Computed values

compound & space group & system & method & remark & result \\
\hline
bismuth nickel gallium oxide (Bi$_{2}$NiGaO$_{6}$) & R3 & (0001) surface, Ga termination above 3 O, from the bulk band edges & HSE06 & - & IP 5.46 eV \\
yttrium selenide (Y$_{2}$Se$_{3}$) & Fddd & fluorine-for-selenium substitution ($\mathrm{F_{Se}}$), Wyckoff site 32h, x = 0.12, y = 0.37, z = 0.21 & HSE06 & - & transition level ε(+/0) measured from the VBM 2.05 eV; transition level ε(+/0) measured down from the CBM 0.03 eV \\
Ba$_{2}$OSe & Pmn2$_{1}$ & nitrogen-for-selenium substitution ($\mathrm{N_{Se}}$) & HSE06 & - & transition level ε(+/0) measured from the VBM 0.70 eV; transition level ε(+/0) measured down from the CBM 2.20 eV; transition level ε(0/−) measured from the VBM 1.58 eV; transition level ε(0/−) measured down from the CBM 1.32 eV \\
MgGeF$_{6}$ & R$\bar{3}$ & (0001) surface, a half layer of Mg termination above 3 F & r2SCAN & - & energy of occupied surface states above the valence band maximum 1.23 eV; tensile surface stress τ averaged over in-plane directions 0.2 N/m \\
AuAsOS & P2$_{1}$ & selenium-for-arsenic substitution ($\mathrm{Se_{As}}$), crystallographic site 2a located at 0.45, 0.39, 0.7 & DD-RSH-CAM & - & transition level ε(+/0) measured from the VBM 1.46 eV; transition level ε(+/0) measured down from the CBM 2.10 eV; transition level ε(0/−) measured from the VBM 1.77 eV; transition level ε(0/−) measured down from the CBM 1.79 eV \\
zinc telluride (ZnTe) & F$\bar{4}$3m & interstitial manganese diffusion, zinc-blende, q=+2, unpaired electrons: 5 & r2SCAN & - & 3D migration barrier 0.50 eV \\
nickel molybdenum oxide (NiMoO$_{4}$) & Cmcm & (110) surface, O termination above Mo and 3 O & r2SCAN+U & - & energy of occupied surface states above the valence band maximum 0.77 eV; tensile surface stress τ averaged over in-plane directions 0.3 N/m \\
magnesium molybdenum oxide (Mg$_{2}$Mo$_{3}$O$_{8}$) & P6$_{3}$mc & chromium-for-magnesium substitution ($\mathrm{Cr_{Mg}}$), 2b site at fractional coordinates 1/3, 2/3, 0.44, optimal growth conditions for forming this defect & r2SCAN with HSE06 band edges & further charges may be stable & E$_{form}$ at the VBM (q = +1) -1.92 eV; E$_{form}$ at the VBM (q = 0) 0.42 eV \\